Simulation summary

Formula  Space group  Case  Theory  Remark  Calculated band gap [eV]
Yb2O2S  P-3m1  at p = 6 GPa  DD-PBE0  4f levels left out  4.55